r2SCAN on r2SCAN+rVV10 geometries gives a surface O atom (bonded to 2 Hf; accepting an H bond from N; 0.8 Å below the adsorbate-free surface's top heavy atom) beside reacted HfCp(NMe2)3 (turned into C11H24HfN3 (with H from the slab, on Hf and O)) on monoclinic HfO₂(001) hydroxylated to 7.6 bridged OH groups/nm² (θ = 0.95 nm⁻²) (remark: other products may be lower) a ground-state partial charge on O from Bader analysis of -1.28 e and a Bader charge on core-ionised O, counting the hole's positive charge of -0.77 e.
r²SCAN gives Al on Y's site next to Zr on Y's site in cubic Y2O3 in Ia-3 (charge -1, on the Y site with 6 O at 2.25 to 2.33 Å) a q_Bader(O) for one atom 3.2 Å from the defect center of -1.44 e, a q_Bader(Y) for one atom 3.4 Å from the defect center of 2.21 e, an average partial charge from Bader analysis of 2 oxygen atoms 3.6 Å away from the defect center of -1.45 e, a q_Bader(Y) for one atom 3.8 Å from the defect center of 2.12 e, a q_Bader(O) for one atom 3.9 Å from the defect center of -1.43 e and a q_Bader(Y) for one atom 4.3 Å from the defect center of 2.10 e.